[PBEsol] intermetallic FeCo3Ni2 in P3m1, trigonal, (11-20)-oriented surface, 7.4 Å thick layer: net magnetic moment = 1.50 μB/atom
[PBEsol] calcium magnesium oxide Ca2MgO3 in Immm, orthorhombic, (1 0 0)-oriented surface, 9.7 Å thick layer: surface energy = 1.68 J/m2